Crystal  Symmetry  Method  Remark  Result  observed
PtY2Se  R-3m  r²SCAN  -  reflectivity (450 nm) 21 %; reflectivity (550 nm) 24 %; reflectivity (633 nm) 38 %; reflectivity (650 nm) 40 %  -
ReRb2I2Cl4  C2/m  r2SCAN+rVV10  -  Rb 4p PDOS per atom integrated over occupied states 6.0; band center ε_4p − E_VBM of occupied Rb states -9.87 eV; Re 5d PDOS per atom integrated over occupied states 5.2; band center ε_5d − E_VBM of occupied Re states -2.78 eV; I 5p PDOS per atom integrated over occupied states 5.4; band center ε_5p − E_VBM of occupied I states -1.42 eV  -
Mo2WCl12  P-31m  r2SCAN+U+rVV10 shifted to the HSE06 gap  -  calculated absorption onset energy minus bandgap 0.13 eV; E_onset (direct absorption, α = 10/μm) 2.29 eV; linear absorption coefficient (direct transitions, 589 nm) 5.5 per μm; ideal solar cell efficiency for a 0.5 μm thick absorber with direct absorption only 26.5 %  -
CrGaNa2F8  Cmmm  r2SCAN+U shifted to the HSE06 gap  -  na(589 nm) 1.46; nb(589 nm) 1.41; index of refraction along c at a wavelength of 589 nm 1.46  -
GaZn2NaCl6  C2/c  r2SCAN + spin-orbit coupling  -  valence-band spin splitting 0.00 meV; valence-band linear Rashba/Dresselhaus spin-splitting coefficient 0.00 eV Å; magnitude of the conduction-band spin splitting 0.00 meV; SOC-induced spin-splitting parameter α (conduction band) 0.00 eV Å  -
Sb2Te3  P-3m1  HSE06  -  calculated electronic band gap 0.56 eV  Sb2Te3 (tetradymite, R-3m): band gap 0.3 eV (298 K)
SrGe(BO3)2  R-3  r²SCAN  -  Vzz(Sr) -6.21 ×10²¹ V/m²; asymmetry parameter η of the Sr EFG tensor 0.00; absolute value of the nuclear quadrupole coupling constant of strontium 45.8 MHz; highest ν_NQR(Sr) 7.63 MHz; Vzz(Ge) 0.74 ×10²¹ V/m²; asymmetry parameter η of the Ge EFG tensor 0.00  -
TaURb2O6  Fm-3m  r2SCAN+U  -  Vzz(Rb) 0.00 ×10²¹ V/m²; Vzz(U) 0.00 ×10²¹ V/m²; Vzz(Ta) 0.00 ×10²¹ V/m²; Vzz(O) 2.29 ×10²¹ V/m²; asymmetry parameter η of the O EFG tensor 0.00; absolute value of the nuclear quadrupole coupling constant of oxygen 1.42 MHz  -
Rb2TiI4Br2  C2/m  r2SCAN+rVV10 shifted to the HSE06 gap  -  calculated absorption onset energy minus bandgap 0.07 eV; E_onset (direct absorption, α = 10/μm) 2.12 eV  -
Pt5Pd5Cr2  C2/m  r²SCAN  -  net magnetization 0.00 μB per atom  -
BaP6N12H4  Fmm2  r²SCAN  -  average Ba Bader charge 1.63 e; average P Bader charge 3.67 e; average N Bader charge -2.12 e; average H Bader charge 0.45 e  -
Ga2Cu4Sr  I4/mcm  r²SCAN  -  absolute value of the nuclear quadrupole coupling constant of copper 13.8 MHz; highest ν_NQR(Cu) 6.96 MHz; Vzz(Ga) -5.53 ×10²¹ V/m²; asymmetry parameter η of the Ga EFG tensor 0.51; absolute value of the nuclear quadrupole coupling constant of gallium 22.9 MHz; highest ν_NQR(Ga) 11.9 MHz  -
Ba2CaP2O8  C2/m  r2SCAN + spin-orbit coupling  -  valence-band spin splitting 0.00 meV; valence-band linear Rashba/Dresselhaus spin-splitting coefficient 0.00 eV Å; magnitude of the conduction-band spin splitting 0.00 meV; SOC-induced spin-splitting parameter α (conduction band) 0.00 eV Å  -
Pd8La  I4/mmm  r²SCAN  -  bulk elastic modulus 145 GPa  -
La2CaBaTe4  P2/m  r2SCAN+rVV10  -  reflectivity (450 nm) 21 %; reflectivity (550 nm) 13 %; reflectivity (633 nm) 11 %; reflectivity (650 nm) 11 %  -
cubic Laves phase Ir2Nd  -  r²SCAN  -  CIE 1976 lightness 85; a* 2; CIELAB yellow-blue coordinate b* 5; C* value in CIELAB color space 5  -
Co(NO3)2·2H2O  P21/c  r2SCAN+U+rVV10  -  enthalpy of formation -0.81 eV atom⁻¹  Co(NO3)2(H2O)2 (phase not stated): formation enthalpy -244.2 kcal/mol (298 K)
Bi3RhMn  Cmmm  r2SCAN+rVV10  -  Vzz(Rh) 4.97 ×10²¹ V/m²; asymmetry parameter η of the Rh EFG tensor 0.72  -
sodium tetraiodoindate  P21/c  r2SCAN+rVV10  -  In–I nearest-neighbor distance 2.71 Å; Na–I nearest-neighbor distance 3.12 Å  -
Ag4La3Si2  C2/m  r²SCAN  -  volume per atom 24.1 Å³/atom  -
Cs2PdI2Br2  Pmm2  r2SCAN+rVV10  -  me*[010] 0.57 m_0; electron effective mass me* along the c direction 0.63 m_0; conduction-band effective mass along a 13 m_0  -
Ho2ZnS4  Pnma  HSE06  4f levels left out  calculated Eg^dir 3.33 eV  -
LaPt4In  F-43m  r²SCAN  -  shear elastic modulus 49.8 GPa; Young's modulus E 136 GPa; Poisson ratio (ν) 0.36; D_calc 15.1 g/cc; bulk modulus of elasticity 162 GPa; universal anisotropy index A^U 0.16  -
TcRbI6  C2/m  HSE06  -  calculated electronic band gap 0.00 eV  -